compound & space group & case & theory & remark & result & measured \\
\hline
rhombohedral CdInPS & R3m, #160 & temperature: 300 & PBEsol & - & lattice thermal conductivity along the most conductive direction at 300 K from the Boltzmann transport equation with PBEsol 18.65 W m⁻¹ K⁻¹; κ$_l$,avg (300 K, isotopically pure, BTE, PBEsol) 18.76 W m⁻¹ K⁻¹; τ$_{4ph}$⁻¹/τ$_{tot}$⁻¹ of heat-carrying modes (300 K, BTE, PBEsol) 26.0 %; MFP above which phonons contribute half of κ$_L$ at 300 K from the Boltzmann transport equation with PBEsol 251.9 nm; κ$_{lat}$ (a axis, 300 K, PBEsol BTE) 18.65 W m⁻¹ K⁻¹; PBEsol phonon thermal conductivity in the b direction at 300 K from Boltzmann transport theory 18.65 W m⁻¹ K⁻¹ & - \\
triclinic Sr$_3$Al$_3$N$_5$ & P-1, #2 & temperature: 300 & PBEsol & - & lattice thermal conductivity along the most conductive direction at 300 K from the Boltzmann transport equation with PBEsol 5.65 W m⁻¹ K⁻¹; κ$_l$,avg (300 K, isotopically pure, BTE, PBEsol) 4.72 W m⁻¹ K⁻¹; τ$_{4ph}$⁻¹/τ$_{tot}$⁻¹ of heat-carrying modes (300 K, BTE, PBEsol) 7.0 %; MFP above which phonons contribute half of κ$_L$ at 300 K from the Boltzmann transport equation with PBEsol 83.2 nm; κ$_{lat}$ (a axis, 300 K, PBEsol BTE) 4.86 W m⁻¹ K⁻¹; PBEsol phonon thermal conductivity in the b direction at 300 K from Boltzmann transport theory 4.49 W m⁻¹ K⁻¹ & - \\
double perovskite Ba2MnWO6 & Fm-3m & temperature: 300 & PBEsol & without scattering by spins & lattice thermal conductivity along the most conductive direction at 300 K from the Boltzmann transport equation with PBEsol 2.56 W m⁻¹ K⁻¹; κ$_l$,avg (300 K, isotopically pure, BTE, PBEsol) 2.56 W m⁻¹ K⁻¹; κ$_{lat}$ (a axis, 300 K, PBEsol BTE) 2.56 W m⁻¹ K⁻¹; PBEsol phonon thermal conductivity in the b direction at 300 K from Boltzmann transport theory 2.56 W m⁻¹ K⁻¹; lattice thermal conductivity κ$_l$ parallel to c at T = 300 K from Boltzmann transport calculations with the PBEsol functional 2.56 W m⁻¹ K⁻¹ & - \\
Sn7GeO16 & Immm & temperature: 300 & PBEsol & - & lattice thermal conductivity along the most conductive direction at 300 K from the Boltzmann transport equation with PBEsol 24.90 W m⁻¹ K⁻¹; κ$_l$,avg (300 K, isotopically pure, BTE, PBEsol) 22.91 W m⁻¹ K⁻¹; τ$_{4ph}$⁻¹/τ$_{tot}$⁻¹ of heat-carrying modes (300 K, BTE, PBEsol) 4.9 %; MFP above which phonons contribute half of κ$_L$ at 300 K from the Boltzmann transport equation with PBEsol 64.4 nm; κ$_{lat}$ (a axis, 300 K, PBEsol BTE) 21.31 W m⁻¹ K⁻¹; PBEsol phonon thermal conductivity in the b direction at 300 K from Boltzmann transport theory 20.16 W m⁻¹ K⁻¹ & - \\
CuZn2InSe4 & I-42m & temperature: 300 & PBEsol & - & lattice thermal conductivity along the most conductive direction at 300 K from the Boltzmann transport equation with PBEsol 9.29 W m⁻¹ K⁻¹; κ$_l$,avg (300 K, isotopically pure, BTE, PBEsol) 9.37 W m⁻¹ K⁻¹; τ$_{4ph}$⁻¹/τ$_{tot}$⁻¹ of heat-carrying modes (300 K, BTE, PBEsol) 16.5 %; MFP above which phonons contribute half of κ$_L$ at 300 K from the Boltzmann transport equation with PBEsol 147.9 nm; κ$_{lat}$ (a axis, 300 K, PBEsol BTE) 9.29 W m⁻¹ K⁻¹; PBEsol phonon thermal conductivity in the b direction at 300 K from Boltzmann transport theory 9.29 W m⁻¹ K⁻¹ & - \\
tetragonal CuIn$_5$Se$_4$S$_4$ & P-42m, #111 & temperature: 300 & PBEsol & - & lattice thermal conductivity along the most conductive direction at 300 K from the Boltzmann transport equation with PBEsol 3.62 W m⁻¹ K⁻¹; κ$_l$,avg (300 K, isotopically pure, BTE, PBEsol) 3.40 W m⁻¹ K⁻¹; τ$_{4ph}$⁻¹/τ$_{tot}$⁻¹ of heat-carrying modes (300 K, BTE, PBEsol) 19.4 %; MFP above which phonons contribute half of κ$_L$ at 300 K from the Boltzmann transport equation with PBEsol 55.1 nm; κ$_{lat}$ (a axis, 300 K, PBEsol BTE) 3.62 W m⁻¹ K⁻¹; PBEsol phonon thermal conductivity in the b direction at 300 K from Boltzmann transport theory 3.62 W m⁻¹ K⁻¹ & - \\
monoclinic LaY$_3$Sc$_4$O$_{12}$ & Pm, #6 & temperature: 300 & PBEsol & - & lattice thermal conductivity along the most conductive direction at 300 K from the Boltzmann transport equation with PBEsol 2.86 W m⁻¹ K⁻¹; κ$_l$,avg (300 K, isotopically pure, BTE, PBEsol) 2.68 W m⁻¹ K⁻¹; τ$_{4ph}$⁻¹/τ$_{tot}$⁻¹ of heat-carrying modes (300 K, BTE, PBEsol) 14.7 %; MFP above which phonons contribute half of κ$_L$ at 300 K from the Boltzmann transport equation with PBEsol 28.4 nm; κ$_{lat}$ (a axis, 300 K, PBEsol BTE) 2.71 W m⁻¹ K⁻¹; PBEsol phonon thermal conductivity in the b direction at 300 K from Boltzmann transport theory 2.47 W m⁻¹ K⁻¹ & - \\
tetragonal Ag$_2$BeSiTe$_4$ & I-4, #82 & temperature: 300 & PBEsol & - & lattice thermal conductivity along the most conductive direction at 300 K from the Boltzmann transport equation with PBEsol 2.32 W m⁻¹ K⁻¹; κ$_l$,avg (300 K, isotopically pure, BTE, PBEsol) 2.20 W m⁻¹ K⁻¹; τ$_{4ph}$⁻¹/τ$_{tot}$⁻¹ of heat-carrying modes (300 K, BTE, PBEsol) 21.2 %; MFP above which phonons contribute half of κ$_L$ at 300 K from the Boltzmann transport equation with PBEsol 61.1 nm; κ$_{lat}$ (a axis, 300 K, PBEsol BTE) 2.32 W m⁻¹ K⁻¹; PBEsol phonon thermal conductivity in the b direction at 300 K from Boltzmann transport theory 2.32 W m⁻¹ K⁻¹ & - \\
InAlSb2 & P-4m2 & temperature: 300 & PBEsol & - & lattice thermal conductivity along the most conductive direction at 300 K from the Boltzmann transport equation with PBEsol 13.93 W m⁻¹ K⁻¹; κ$_l$,avg (300 K, isotopically pure, BTE, PBEsol) 13.22 W m⁻¹ K⁻¹; τ$_{4ph}$⁻¹/τ$_{tot}$⁻¹ of heat-carrying modes (300 K, BTE, PBEsol) 19.6 %; MFP above which phonons contribute half of κ$_L$ at 300 K from the Boltzmann transport equation with PBEsol 304.9 nm; κ$_{lat}$ (a axis, 300 K, PBEsol BTE) 13.93 W m⁻¹ K⁻¹; PBEsol phonon thermal conductivity in the b direction at 300 K from Boltzmann transport theory 13.93 W m⁻¹ K⁻¹ & - \\
rhombohedral ZnInPSe & R3m, #160 & temperature: 300 & PBEsol & - & lattice thermal conductivity along the most conductive direction at 300 K from the Boltzmann transport equation with PBEsol 15.20 W m⁻¹ K⁻¹; κ$_l$,avg (300 K, isotopically pure, BTE, PBEsol) 15.18 W m⁻¹ K⁻¹; τ$_{4ph}$⁻¹/τ$_{tot}$⁻¹ of heat-carrying modes (300 K, BTE, PBEsol) 19.7 %; MFP above which phonons contribute half of κ$_L$ at 300 K from the Boltzmann transport equation with PBEsol 102.3 nm; κ$_{lat}$ (a axis, 300 K, PBEsol BTE) 15.20 W m⁻¹ K⁻¹; PBEsol phonon thermal conductivity in the b direction at 300 K from Boltzmann transport theory 15.20 W m⁻¹ K⁻¹ & - \\
defect chalcopyrite CdGa$_2$Te$_4$ & - & temperature: 300 & PBEsol & - & lattice thermal conductivity along the most conductive direction at 300 K from the Boltzmann transport equation with PBEsol 3.06 W m⁻¹ K⁻¹; κ$_l$,avg (300 K, isotopically pure, BTE, PBEsol) 2.80 W m⁻¹ K⁻¹; τ$_{4ph}$⁻¹/τ$_{tot}$⁻¹ of heat-carrying modes (300 K, BTE, PBEsol) 11.5 %; MFP above which phonons contribute half of κ$_L$ at 300 K from the Boltzmann transport equation with PBEsol 59.3 nm; κ$_{lat}$ (a axis, 300 K, PBEsol BTE) 2.61 W m⁻¹ K⁻¹; PBEsol phonon thermal conductivity in the b direction at 300 K from Boltzmann transport theory 2.61 W m⁻¹ K⁻¹ & - \\
cotunnite-type TiO2 & Pnma & temperature: 300 & PBEsol & - & lattice thermal conductivity along the most conductive direction at 300 K from the Boltzmann transport equation with PBEsol 6.76 W m⁻¹ K⁻¹; κ$_l$,avg (300 K, isotopically pure, BTE, PBEsol) 5.96 W m⁻¹ K⁻¹; τ$_{4ph}$⁻¹/τ$_{tot}$⁻¹ of heat-carrying modes (300 K, BTE, PBEsol) 13.0 %; MFP above which phonons contribute half of κ$_L$ at 300 K from the Boltzmann transport equation with PBEsol 4.0 nm; κ$_{lat}$ (a axis, 300 K, PBEsol BTE) 6.76 W m⁻¹ K⁻¹; PBEsol phonon thermal conductivity in the b direction at 300 K from Boltzmann transport theory 6.34 W m⁻¹ K⁻¹ & TiO2 (tetragonal): thermal conductivity = 8.4 W/(m K) (single crystal, in the basal plane, 298 K) \\